Computed values

According to r2SCAN+rVV10, C20H10O18Sm2 (space group #2) has a mean Bader basin volume (Sm) of 14.5 Å³, a mean Bader basin volume (H) of 3.7 Å³, a mean Bader basin volume (C) of 7.8 Å³ and a mean Bader basin volume (O) of 15.3 Å³.
At the DFT-r2SCAN level, Y8RhZn2 (space group #12) shows a mean Bader basin volume (Y) of 22.0 Å³, a mean Bader basin volume (Rh) of 43.0 Å³ and a mean Bader basin volume (Zn) of 37.2 Å³.
According to r2SCAN+rVV10, Y8RhGe3Te4 (space group #166) has a mean Bader basin volume (Y) of 16.5 Å³, a mean Bader basin volume (Rh) of 33.9 Å³, a mean Bader basin volume (Ge) of 35.2 Å³ and a mean Bader basin volume (Te) of 40.4 Å³.
At the DFT-r2SCAN level, Ba3RhSn3 (space group #12) shows a mean Bader basin volume (Ba) of 31.0 Å³, a mean Bader basin volume (Rh) of 28.0 Å³ and a mean Bader basin volume (Sn) of 39.5 Å³.
According to r2SCAN+U, K2TlNi3F12 (space group #166) has a mean Bader basin volume (K) of 23.8 Å³, a mean Bader basin volume (Tl) of 15.3 Å³, a mean Bader basin volume (Ni) of 7.9 Å³ and a mean Bader basin volume (F) of 14.9 Å³.
At the DFT-r2SCAN level, ordered Rb0.5Na0.5Tl2 (space group #191) shows a mean Bader basin volume (Rb) of 32.7 Å³, a mean Bader basin volume (Na) of 10.8 Å³ and a mean Bader basin volume (Tl) of 40.7 Å³.
According to DFT-r2SCAN, Ag5Al2 (space group #15) has a mean Bader basin volume (Ag) of 18.5 Å³ and a mean Bader basin volume (Al) of 11.9 Å³.
At the DFT-r2SCAN level, La2Cu2O2TeSe (space group #99) shows a mean Bader basin volume (La) of 19.7 Å³, a mean Bader basin volume (Cu) of 14.3 Å³, a mean Bader basin volume (O) of 13.4 Å³, a mean Bader basin volume (Te) of 33.3 Å³ and a mean Bader basin volume (Se) of 26.5 Å³.
At the r2SCAN+U level, CsMnPO3F3 (space group #4) shows a mean Bader basin volume (Cs) of 36.3 Å³, a mean Bader basin volume (Mn) of 7.9 Å³, a mean Bader basin volume (P) of 2.8 Å³, a mean Bader basin volume (O) of 15.5 Å³ and a mean Bader basin volume (F) of 15.8 Å³.
According to DFT-r2SCAN, CaSc3Zr2N6 (space group C2/m) has a mean Bader basin volume (Ca) of 10.5 Å³, a mean Bader basin volume (Sc) of 9.0 Å³, a mean Bader basin volume (Zr) of 11.1 Å³ and a mean Bader basin volume (N) of 14.1 Å³.
At the DFT-r2SCAN level, YAg7Zn5 (space group #44) shows a mean Bader basin volume (Y) of 16.4 Å³, a mean Bader basin volume (Ag) of 19.0 Å³ and a mean Bader basin volume (Zn) of 14.1 Å³.
According to r2SCAN+U, Ni4O(PO4)2 (space group #14) has a mean Bader basin volume (Ni) of 9.4 Å³, a mean Bader basin volume (P) of 2.8 Å³ and a mean Bader basin volume (O) of 12.6 Å³.
At the r2SCAN+U level, BaMn(SeO4)2 (space group #148) shows a mean Bader basin volume (Ba) of 24.3 Å³, a mean Bader basin volume (Mn) of 10.0 Å³, a mean Bader basin volume (Se) of 8.2 Å³ and a mean Bader basin volume (O) of 15.0 Å³.
According to r2SCAN+rVV10, CsRbAg2HfSe4 (space group #3) has a mean Bader basin volume (Cs) of 36.9 Å³, a mean Bader basin volume (Rb) of 29.5 Å³, a mean Bader basin volume (Ag) of 23.3 Å³, a mean Bader basin volume (Hf) of 14.8 Å³ and a mean Bader basin volume (Se) of 36.2 Å³.
According to DFT-r2SCAN, Pd2Pt9Au (space group #123) has a mean Bader basin volume (Pd) of 13.5 Å³, a mean Bader basin volume (Pt) of 15.8 Å³ and a mean Bader basin volume (Au) of 15.4 Å³.
According to r2SCAN+rVV10, BaSr2MnS4 (space group #63) has a mean Bader basin volume (Ba) of 28.0 Å³, a mean Bader basin volume (Sr) of 18.4 Å³, a mean Bader basin volume (Mn) of 13.6 Å³ and a mean Bader basin volume (S) of 33.8 Å³.
At the DFT-r2SCAN level, GdTiGe (space group #129) shows a mean Bader basin volume (Gd) of 20.7 Å³, a mean Bader basin volume (Ti) of 14.0 Å³ and a mean Bader basin volume (Ge) of 29.7 Å³.
According to r2SCAN+rVV10, TlTaOI4 (space group C2) has a mean Bader basin volume (Tl) of 29.4 Å³, a mean Bader basin volume (Ta) of 12.5 Å³, a mean Bader basin volume (O) of 14.7 Å³ and a mean Bader basin volume (I) of 41.7 Å³.
According to DFT-r2SCAN, Mg2HfZr (space group P21/m) has a mean Bader basin volume (Mg) of 17.6 Å³, a mean Bader basin volume (Hf) of 32.6 Å³ and a mean Bader basin volume (Zr) of 24.9 Å³.
At the DFT-r2SCAN level, Hf2Rh2Ag (space group #127) shows a mean Bader basin volume (Hf) of 13.5 Å³, a mean Bader basin volume (Rh) of 20.9 Å³ and a mean Bader basin volume (Ag) of 20.3 Å³.
According to DFT-r2SCAN, SrPtUO6 (space group #163) has a mean Bader basin volume (Sr) of 17.8 Å³, a mean Bader basin volume (Pt) of 12.6 Å³, a mean Bader basin volume (U) of 14.4 Å³ and a mean Bader basin volume (O) of 15.3 Å³.
According to DFT-r2SCAN, NiPt2 (space group #164) has a mean Bader basin volume (Ni) of 10.3 Å³ and a mean Bader basin volume (Pt) of 16.1 Å³.
According to r2SCAN+rVV10, K2MgPu2Se6 (space group C2/m) has a mean Bader basin volume (K) of 22.2 Å³, a mean Bader basin volume (Mg) of 6.4 Å³, a mean Bader basin volume (Pu) of 19.9 Å³ and a mean Bader basin volume (Se) of 38.9 Å³.
According to r2SCAN+U, SrLa3Mn3CrO12 (space group #146) has a mean Bader basin volume (Sr) of 15.3 Å³, a mean Bader basin volume (La) of 17.2 Å³, a mean Bader basin volume (Mn) of 7.0 Å³, a mean Bader basin volume (Cr) of 7.3 Å³ and a mean Bader basin volume (O) of 11.6 Å³.
According to DFT-r2SCAN, MnRhSi (space group #62) has a mean Bader basin volume (Mn) of 11.2 Å³, a mean Bader basin volume (Rh) of 18.3 Å³ and a mean Bader basin volume (Si) of 12.2 Å³.
According to r2SCAN+rVV10, CsSnBrCl2 (space group I4/mcm) has a mean Bader basin volume (Cs) of 40.5 Å³, a mean Bader basin volume (Sn) of 21.7 Å³, a mean Bader basin volume (Br) of 40.8 Å³ and a mean Bader basin volume (Cl) of 34.6 Å³.
At the r2SCAN+rVV10 level, HgCdS2 (space group Pnma) shows a mean Bader basin volume (Hg) of 24.5 Å³, a mean Bader basin volume (Cd) of 18.9 Å³ and a mean Bader basin volume (S) of 26.3 Å³.
According to DFT-r2SCAN, FeZn5 (space group #8) has a mean Bader basin volume (Fe) of 13.0 Å³ and a mean Bader basin volume (Zn) of 13.6 Å³.
At the r2SCAN+rVV10 level, YSnBi (space group #63) shows a mean Bader basin volume (Y) of 17.7 Å³, a mean Bader basin volume (Sn) of 33.7 Å³ and a mean Bader basin volume (Bi) of 32.1 Å³.
At the DFT-r2SCAN level, Al2CrS4 (space group #2) shows a mean Bader basin volume (Al) of 4.6 Å³, a mean Bader basin volume (Cr) of 11.8 Å³ and a mean Bader basin volume (S) of 25.8 Å³.
According to DFT-r2SCAN, Sc3Co2Ga7 (space group #10) has a mean Bader basin volume (Sc) of 11.9 Å³, a mean Bader basin volume (Co) of 16.2 Å³ and a mean Bader basin volume (Ga) of 18.7 Å³.
According to r2SCAN+rVV10, ordered FeTe0.5Se0.5 (space group #99) has a mean Bader basin volume (Fe) of 13.1 Å³, a mean Bader basin volume (Te) of 35.9 Å³ and a mean Bader basin volume (Se) of 29.1 Å³.